DFT results

| Compound | Symmetry | Case | Theory | Remark | Enthalpy of formation [eV/atom] |
|---|---|---|---|---|---|
| orthorhombic AgCu₄PtSn₂ | Pmm2, no. 25 | - | DFT (r2SCAN) | - | 0.0 |
| rhombohedral Ga₂B₃NSb₄ | R3m, no. 160 | - | DFT (PBEsol) | - | 0.5 |
| rhombohedral Cu₃VS₃Te | R3m, no. 160 | - | DFT-LDA | - | -0.6 |
| tetragonal LaFeSnN | P4/nmm, no. 129 | spin-polarized, FM | DFT (PBEsol) | - | -0.6 |
| rhombohedral MgMn₂GeO₆ | R3, no. 146 | - | DFT (r2SCAN) | - | -2.2 |
| cubic Pd₂AuTl | Pm-3m, no. 221 | - | PET-MAD-S 1.6 (machine-learned potential) | - | -0.2 |
| triclinic CsTlIn₂ICl₃ | P1, no. 1 | P1 ordering, 45% unlike pairs | hybrid DFT (HSE06) | - | -1.1 |
| monoclinic Co₂Pd₂Ni₃ | C2/m, no. 12 | - | PET-OMat-S (machine-learned potential) | - | 0.0 |
| tetragonal Y₃ZnN | P4/mmm, no. 123 | - | SCAN+rVV10 | - | -0.9 |
| Al2TeS | P4/mmm | - | revTPSS | doubtful: it includes the strain energy of another functional's geometry | -0.2 |
| rhombohedral Ni₃Ge₄ | R-3m, no. 166 | - | mBEEF | doubtful: it includes the strain energy of another functional's geometry | -0.3 |
| orthorhombic Y₅ScRh₃Pd₃ | Imm2, no. 44 | - | r2SCAN+SOC | - | -0.9 |